First-principles data

At the DFT-PBEsol level, the La-Pt-Al compound LaPt2Al2 (P4/mmm, No. 123) (on the lattice of LaPt2Zn2) shows a resistivity ρ at 300 K of 21 μΩ·cm.